Simulation summary

At the r2SCAN+rVV10 level, ICl3 (space group P-1) shows a mean Bader basin volume (I) of 26.6 Å³ and a mean Bader basin volume (Cl) of 29.9 Å³.
According to r²SCAN, Ag5SbO4 (space group C2/m) has a nearest neighbours (Sb–O) of 1.93 Å and a nearest neighbours (Ag–O) of 2.29 Å.
At the r²SCAN level, Ca2Pd3P4 (space group I4/mmm) shows a plasma frequency of 3.94 eV, a rms Fermi velocity of 5.45 ×10⁵ m/s, a resistivity times mean free path of 19.1 ×10⁻¹⁶ Ω m², a lowest plasma frequency of 1.56 eV, a highest plasma frequency of 4.70 eV and a resistivity times mean free path along best axis of 13.5 ×10⁻¹⁶ Ω m².
According to r²SCAN, In4Sn3 intermetallic (space group R-3m) has a resistivity times mean free path along worst axis of 11.3 ×10⁻¹⁶ Ω m².
At the r2SCAN+rVV10 level, PaP2O6F2 (space group P-3m1) shows an other spins edge below the valence band top of 3.64 eV and an other spins edge above the conduction band bottom of 0.31 eV.
According to r²SCAN, the europium germanide Eu3Ge5 (space group Cmcm) has a mean Bader charge (Eu) of 1.26 e and a mean Bader charge (Ge) of -0.76 e.
At the HSE level, CsZn4(BO3)3 (space group P2/c) shows a theoretical least direct gap of 4.87 eV and a theoretical band gap with spin-orbit coupling of 4.83 eV.
At the r²SCAN level, the yttrium tantalum cobalt boride YTaCo4B4 (space group P4/mmm) shows a nearest neighbours (B–B) of 1.86 Å, a nearest neighbours (Co–B) of 1.98 Å, a nearest neighbours (Ta–B) of 2.61 Å and a nearest neighbours (Y–B) of 2.83 Å.
At the r²SCAN level, the lutetium yttrium oxide LuY3O6 (space group C2) shows an elastic constant (C46) of -0.6 GPa.
At the r²SCAN level, the uranium iridium carbide U2IrC2 (space group I4/mmm) shows a unscreened plasma energy of free electrons of 2.88 eV, a least unscreened plasma energy over polarisations of 1.69 eV, a lowest plasmon of 16.71 eV, a sunlight absorbed by an opaque piece of 44 %, a daylight through a 10 nm film of 23 % and a width of hyperbolic range of 0.00 eV.
According to r²SCAN, CsTlBe2F8 (space group C2/m) has a field gradient Vzz (Cs) of -6.30 ×10²¹ V/m², a field gradient's asymmetry (Cs) of 0.70, a quadrupole coupling size (Cs) of 0.523 MHz, a highest NQR line (Cs) of 0.106 MHz, a field gradient Vzz (Tl) of -5.05 ×10²¹ V/m² and a field gradient's asymmetry (Tl) of 0.44.
At the r2SCAN shifted to the HSE06 gap+SOC level, the sodium lithium protactinium oxide NaLi3Pa4O12 (space group Im-3) shows a refractive index at long wavelengths of 1.97, an electronic permittivity of 3.86, a refractive index at 589 nm of 2.00, a Abbe number of 37, an onset of direct absorption at 1 per μm of 4.92 eV and a theoretical onset above band gap of 0.41 eV.
At the HSE level, the cesium lithium titanium telluride Cs2Li2TiTe4 (space group C222) shows a theoretical least direct gap of 2.10 eV, a theoretical band gap with spin-orbit coupling of 1.95 eV and a theoretical least direct gap with spin-orbit coupling of 2.07 eV.
According to r²SCAN, ScZrNi intermetallic (space group Cm) has a states at the Fermi level per eV per atom of its element (Sc 3d) of 0.61, a states at the Fermi level per eV per atom of its element (Zr 4d) of 0.96 and a states at the Fermi level per eV per atom of its element (Ni 3d) of 0.35.
At the r²SCAN level, La2Ni3P (space group Fmmm) shows a plasma frequency of 2.37 eV, a rms Fermi velocity of 2.69 ×10⁵ m/s, a resistivity times mean free path of 26.6 ×10⁻¹⁶ Ω m², a lowest plasma frequency of 2.14 eV, a highest plasma frequency of 2.49 eV and a resistivity times mean free path along best axis of 21.4 ×10⁻¹⁶ Ω m².
According to r2SCAN+rVV10, CmH2Cl (space group P-3m1) has a mean Bader basin volume (Cm) of 17.9 Å³, a mean Bader basin volume (H) of 7.3 Å³ and a mean Bader basin volume (Cl) of 28.7 Å³.